First-principles data

Compound	Case	Theory	Remark	Generalized stacking fault energy (enthalpy) relative to AbA BcB [meV per unit cell]	Vertical separation between the closest atomic planes of neighboring layers [Å]
WSSe bilayer at 50% of the way from AbA BcB to AbA CaC stacking, upper layer S-W-Se and lower layer Se-W-S (bottom to top)	compressed along the stacking direction at 8 GPa, stacking written bottom first, anions in caps	r2SCAN+rVV10	not checked against measurements	57.10	2.677